IrCl(CO)3* → IrCl(CO)2* + CO* on Ir(111) precovered with 11.6 Al atoms/nm², lateral cell area: 1.03 nm² by r²SCAN+rVV10//rev-vdW-DF2 (remark: the same calculation in rev-vdW-DF2 missed its lab check on clean surfaces' barriers; the search may have missed a lower arrangement of the layer; the path may rise further; only an estimate, as no saddle converged; further bonds break past the saddle) → energy of the transition state relative to the gas-phase reactant -0.07 eV